Formula & Case & Functional & Remark & Segregation energy from a substitutional site in bulk Rh (negative if bound) [eV] \\
\hline
ruthenium at the Σ3 (111)[11̄0] symmetric tilt grain boundary in fcc rhodium & solute replacing Rh at 2.2 Å from the GB plane, coverage of 1 atom per 0.75 nm² & r²SCAN & this method missed its lab check & -0.02 \\